First-principles data

[rev-vdW-DF2] AlI3 adsorbed on Al/Ni-terminated NiAl(110) precovered with 7.5 Cl per nm², 0.94 nm² cell (remark: it may split as it lands): net Bader charge on the adsorbate = 0.28 e, work function change on adsorption = 0.51 eV, highest harmonic wavenumber of the adsorbate = 386 cm-1